Simulation summary

cubic cesium fluorosilicate (Cs2SiF6) (space group #225), boron-for-silicon substitution, substituted fraction x = 1/4 / MACE-MPA-0 (machine-learned potential) / substitution energy E_sub 6.04 eV
monoclinic Al2Ag2Se3Te (space group #5), antimony-for-tellurium substitution, substituted fraction x = 1/4 / DFT (PBEsol) / substitution energy E_sub 1.47 eV
monoclinic Zr2HfScN (space group #10), tungsten-for-zirconium substitution, substituted fraction x = 1/12 / mBEEF (remark: doubtful: it includes the strain energy of another functional's geometry) / substitution energy E_sub 1.78 eV
trigonal SnAlO3 (space group #162), zinc-for-aluminum substitution, substituted fraction x = 1/6 / DFT (r2SCAN) / substitution energy E_sub 6.63 eV
monoclinic La5P4S (space group #12), arsenic-for-phosphorus substitution (site 1 of 2), substituted fraction x = 1/12 / DFT (r2SCAN) / substitution energy E_sub 0.02 eV
rhombohedral Zn3Pd2 (space group #166), gallium-for-zinc substitution (next to 6 Pd and 8 Zn), substituted fraction x = 1/21 / DFT (PBEsol) / substitution energy E_sub -0.33 eV
orthorhombic Pt3Cr5 (space group #65), aluminum-for-platinum substitution (next to 8 Cr and 4 Pt), substituted fraction x = 1/12 / DFT (PBEsol) (remark: doubtful: the cells may be in different spin or electronic states, so their differences needn't come from the stated change) / substitution energy E_sub -0.12 eV
CsCl-type RuSi (space group Pm-3m), Rh substituting for Si, 1 in 16 / MS-PBEl / substitution energy E_sub 2.20 eV
stannite copper zinc germanium selenide (space group #121), gallium-for-germanium substitution, substituted fraction x = 1/4 / DFT (PBEsol) / substitution energy E_sub -0.82 eV
Mg3Zr2Ga3 (space group Pmmm), Li substituting for Mg (site 1 of 3), 1 in 12 / DFT (LDA) (remark: doubtful: it includes the strain energy of another functional's geometry) / substitution energy E_sub -0.07 eV
trigonal molybdenum mononitride (MoN) (space group #156), scandium-for-molybdenum substitution, substituted fraction x = 1/18 / DFT (r2SCAN) / substitution energy E_sub -3.79 eV
rhombohedral In2Cu17 (space group #166), nickel-for-copper substitution (14-fold site), substituted fraction x = 1/34 / DFT (r2SCAN) / substitution energy E_sub 0.07 eV
In2GaAs3 (space group R3), Si substituting for Ga (site 1 of 2), 1 in 4 / hybrid DFT (HSE06) (remark: doubtful: it includes the strain energy of another functional's geometry) / substitution energy E_sub 1.73 eV
hexagonal GaV3C2 (space group #194), germanium-for-gallium substitution, substituted fraction x = 1/8 / DFT (r2SCAN) / substitution energy E_sub 0.31 eV
orthorhombic Ga3Ir4ScLa2 (space group #21), yttrium-for-lanthanum substitution, substituted fraction x = 1/6 / DFT (r2SCAN) / substitution energy E_sub 0.05 eV
orthorhombic Si2CGe (space group #26), aluminum-for-silicon substitution (site 1 of 4), substituted fraction x = 1/16 / optPBE-vdW (remark: doubtful: it includes the strain energy of another functional's geometry) / substitution energy E_sub -0.88 eV
orthorhombic AlYGeO5 (space group #55), silicon-for-aluminum substitution, substituted fraction x = 1/4 / MACE-MPA-0 (machine-learned potential) / substitution energy E_sub 1.57 eV
hexagonal Sn2Zn3CuPt (space group #194), lead-for-tin substitution, substituted fraction x = 1/12 / hybrid DFT (HSE06) / substitution energy E_sub 0.56 eV
In2Al5P2As5 (space group R3m), Si substituting for As (site 1 of 5), 1 in 20 / r2SCAN+D3(BJ) / substitution energy E_sub 2.36 eV
AlB2-type zirconium diboride, aluminum-for-zirconium substitution, substituted fraction x = 1/8 / DFT (r2SCAN) / substitution energy E_sub 3.73 eV
monoclinic Al5Ni2Co2Ru (space group #8), zinc-for-cobalt substitution (14-fold site), substituted fraction x = 1/6 / PET-OMat-S (machine-learned potential) / substitution energy E_sub 1.24 eV
chalcopyrite CuBSe2 (space group I-42d), Na substituting for Cu, 1 in 8 / vdW-DF2 (remark: doubtful: it includes the strain energy of another functional's geometry) / substitution energy E_sub -1.19 eV
monoclinic CuSi2P3 (space group #9), selenium-for-phosphorus substitution (site 2 of 3), substituted fraction x = 1/18 / DFT (PBEsol) / substitution energy E_sub 0.83 eV
hexagonal Pt3W (space group #194), molybdenum-for-tungsten substitution, substituted fraction x = 1/6 / hybrid DFT (HSE06) (remark: doubtful: it includes the strain energy of another functional's geometry) / substitution energy E_sub -0.04 eV